Calculated properties

hexagonal ruthenium (Ru) (P63/mmc), Cl-F pair (Cl off-centre on a vacant Ru site and F off-centre on a vacant Ru site), 96-site supercell, r = 2.58 Å, lattice-site spacing 2.71 Å, no neighbours of the host in common, Cl with 4 Ru neighbours, F with 3 Ru neighbours by r2SCAN meta-GGA -> V_rel(pair) − ΣV_rel(isolated defects) -1.3 Å³, largest shift in position of any host atom 0.11 Å, Bader charge on Cl -0.49 e, minimum Cl-Ru distance 2.38 Å, distance of the chlorine atom from its nominal lattice position 0.86 Å, Bader charge on F -0.70 e
the gas-phase ligand exchange HfF4 + SiH(CH3)3 → HfHF3 + SiF(CH3)3 by transition-state theory with Eckart tunneling on CCSD(T)//ωB97X-D3(BJ) (remark: not checked against measurements; its basis overbinds saddles with such heavy atoms, so the barrier is probably too low) -> log10 of the high-pressure-limit rate constant (cm³ molecule⁻¹ s⁻¹) at 100 °C -25.4, log10 of the high-pressure-limit rate constant (cm³ molecule⁻¹ s⁻¹) at 200 °C -23.1, log10 of the high-pressure-limit rate constant (cm³ molecule⁻¹ s⁻¹) at 300 °C -21.6, log10 of the high-pressure-limit rate constant (cm³ molecule⁻¹ s⁻¹) at 400 °C -20.5
Si–O bond cleavage in Si(OH)3-OH by F⁻ in aqueous solution, associative alternative to the lowest reaction path identified, at 1 M etchant with 4 more explicit waters by ωB97M-V/SMD//B3LYP-D4 (remark: this method missed its lab check) -> activation free energy at 25 °C (largest rise from the reactants or any earlier minimum) 73.9 kJ mol⁻¹
bare Mo(110), band of the rock of CH2 bonded to C and Ru (mixed with the rock of CH3 bonded to C; C-C stretch of CH3 bonded to C; the higher in wavenumber of 2 such; one mode per cell) at the reacting site after the step Ru(dmbd)(CO)3 → Ru(dmbd)(CO)2* + CO* (dmbd = 2,3-dimethylbutadiene), 1.1 nm² cell by DFT (PBEsol) (remark: such values missed their lab check in r2SCAN+rVV10; the product may have lower forms) -> harmonic normal-mode frequency 1161 cm-1
amorphous Ga-Zn-O with Ga:Zn = 1:5, Zn atom (bonded to 5 O; 3.96 Å from the defect) at interstitial H (charge -1; as H on metal; nearest metals Zn at 1.7 Å, Zn at 2.0 Å, Zn at 2.4 Å, Zn at 2.5 Å and Zn at 2.9 Å) by HSE06 on r²SCAN geometries (remark: such values missed their lab check; a learned potential made the glass; usually not the lowest form at this charge) -> C_Q(⁶⁷Zn) -11.7 MHz
CH2CHCHC adsorbed on Ir(100) by RPBE//rev-vdW-DF2 (remark: the same calculation in rev-vdW-DF2 missed its lab check) -> formation energy (reference species: CH4(g), H2(g)) 4.44 eV
B1 lead selenide, Cl at an interstitial site by r²SCAN+rVV10 with HSE06 band edges (remark: a lower state may be missing; the guest may have taken a host atom's site; spin-orbit coupling matters here, and is left out; this method missed its lab check) -> transition level (+1/−1) above Ev 0.28 eV, transition level (+1/−1) below Ec 0.44 eV
α-cristobalite SiO2(101) with 4.9 single silanols per nm², Ni atom (in CHNiO2; bonded to 2 O and C, and to 2 O of the surface) of the adsorbed product of the step O-Ni(C5H5)* + HCOOH → O-Ni(O2CH)* + CpH (earlier: NiCp2 binds at O-H and loses Cp as CpH), coverage 0.61 per nm² by HSE06 ΔSCF on r²SCAN+rVV10 geometries (remark: not checked against measurements; the product may have lower forms; less sure, as electrons probably drifted into a level that the hole pulls down; about the mean of a spin-split line; functionals disagree widely; less sure for a transition metal in a compound) -> XPS chemical shift of Ni 2p3/2 vs. Ni bonded to 4 C in Ni(CO)4(g) 1.15 eV